Ni2CuAl (I-4m2, #119); PET-OMat-S (machine-learned potential); bulk modulus 164 GPa
ordered ZnSe0.25S0.5Te0.25 (I-4, #82), (100) plane strained biaxially by +2%, remaining dimensions unchanged; DFT (PBEsol); lowest optical phonon at the zone centre (negative if imaginary) 72.42 cm⁻¹; mean electronic relative permittivity 7.335; long-wavelength refractive index (mean over directions) 2.708
BaSnS3 (C2/m, #12); AM05; volume 25.6 Å³ per atom
TiZrSi2 (C2/m); hybrid DFT (HSE06) (remark: doubtful: it includes the strain energy of another functional's geometry); energy of formation -0.53 eV per atom
WVSiGe3 (Amm2, #38); optB86b-vdW; density of states within about 0.2 eV of the Fermi level 0.383 states/eV per atom
BaMg2AgAl (I4mm, #107); DFT (PBEsol); volume 26.2 Å³ per atom
NaNO3 (R-3c, #167), lattice fixed to that of AgNO3; hybrid DFT (HSE06); mean distance to the nearest neighbour 1.497 Å; mean distance from the Na site to its 6 nearest neighbours 2.515 Å
CaBi2O6 (P-31m, #162), (0001) plane strained biaxially by +1%, remaining dimensions unchanged; DFT (PBEsol) (remark: without LO-TO splitting); top optical phonon 549 cm⁻¹
Hf4Ru (I4/m, #87), pressure: 6 GPa; OFR2; density of states within about 0.2 eV of the Fermi level 1.051 states/eV per atom
ordered MgS0.2Se0.6Te0.2 (R3m, #160); DFT (PBEsol); lowest optical phonon at the zone centre (negative if imaginary) 28.29 cm⁻¹
ZnSnTeO6 (P312); hybrid DFT (HSE06); calculated band gap 3.24 eV
ordered Ta3Mo0.5W1.5 (Amm2, #38); DFT (r2SCAN); density 16.93 g/cm³; mean distance to the nearest neighbour 2.772 Å; lattice constant a 4.581 Å; lattice constant b 4.587 Å; lattice constant c 16.18 Å; mean distance from the Ta site to its first shell of neighbours 2.960 Å